Computed values

Crystal; Case; Functional; Remark; Result
an isolated pair of neutral P and W atoms; lowest electronic state found, spin-unrestricted; scalar-relativistic r2SCAN; spin-contaminated, so the true ground state's may differ; net number of unpaired spins (1.3 Å apart) 1
isolated system of one neutral zinc atom and one neutral iridium atom; lowest electronic state found, unrestricted calculation; scalar-relativistic r2SCAN; -; "net number of unpaired spins (0.35 Å apart) 1; net number of unpaired spins (0.4 Å apart) 1; net number of unpaired spins (0.45 Å apart) 1; net number of unpaired spins (0.5 Å apart) 1; net number of unpaired spins (0.6 Å apart) 1; net number of unpaired spins (0.7 Å apart) 1"
an isolated pair of neutral Na atoms; lowest electronic state found, spin-unrestricted; scalar-relativistic Hartree-Fock; unlike r2SCAN's; net number of unpaired spins (0.1 Å apart) 4
isolated system of one neutral silicon atom and one neutral strontium atom; lowest electronic state found, unrestricted calculation; scalar-relativistic r2SCAN; -; "net number of unpaired spins (0.2 Å apart) 2; net number of unpaired spins (0.25 Å apart) 2; net number of unpaired spins (0.3 Å apart) 2; net number of unpaired spins (0.35 Å apart) 2; net number of unpaired spins (0.4 Å apart) 2; net number of unpaired spins (0.45 Å apart) 2"
isolated system of one neutral helium atom and one neutral titanium atom; lowest electronic state found, unrestricted calculation; scalar-relativistic r2SCAN; -; "net number of unpaired spins (0.05 Å apart) 6; net number of unpaired spins (0.07 Å apart) 6; net number of unpaired spins (0.1 Å apart) 6; net number of unpaired spins (0.125 Å apart) 4; net number of unpaired spins (0.15 Å apart) 4; net number of unpaired spins (0.2 Å apart) 4"
an isolated pair of neutral Kr and Te atoms; lowest electronic state found, spin-unrestricted; scalar-relativistic r2SCAN; -; "net number of unpaired spins (0.7 Å apart) 0.00; net number of unpaired spins (0.8 Å apart) 0.00; net number of unpaired spins (0.9 Å apart) 0.00; net number of unpaired spins (1 Å apart) 0.00; net number of unpaired spins (1.1 Å apart) 0.00; net number of unpaired spins (1.2 Å apart) 0.00"
isolated system of one neutral barium atom and one neutral iridium atom; lowest electronic state found, unrestricted calculation; scalar-relativistic Hartree-Fock; unlike r2SCAN's; net number of unpaired spins (0.9 Å apart) 3
an isolated pair of neutral Al and Nb atoms; lowest electronic state found, spin-unrestricted; scalar-relativistic PBE0; unlike r2SCAN's; net number of unpaired spins (0.2 Å apart) 2
isolated system of one neutral argon atom and one neutral hafnium atom; lowest electronic state found, unrestricted calculation; scalar-relativistic Hartree-Fock; unlike r2SCAN's; "net number of unpaired spins (1 Å apart) 6; net number of unpaired spins (1.1 Å apart) 6; net number of unpaired spins (1.2 Å apart) 2; net number of unpaired spins (1.3 Å apart) 2; net number of unpaired spins (1.4 Å apart) 2; net number of unpaired spins (1.5 Å apart) 2"
isolated system of one neutral palladium atom and one neutral rhenium atom; lowest electronic state found, unrestricted calculation; scalar-relativistic MP2; unlike r2SCAN's; "net number of unpaired spins (0.4 Å apart) 3; net number of unpaired spins (1.1 Å apart) 3; net number of unpaired spins (1.6 Å apart) 1"
In + In system (two neutral atoms in free space); lowest electronic state found, unrestricted calculation; scalar-relativistic ωB97M-V; unlike r2SCAN's; net number of unpaired spins (0.5 Å apart) 2
isolated system of one neutral vanadium atom and one neutral zirconium atom; lowest electronic state found, unrestricted calculation; scalar-relativistic PBE0; unlike r2SCAN's; "net number of unpaired spins (1.5 Å apart) 3; net number of unpaired spins (1.6 Å apart) 3"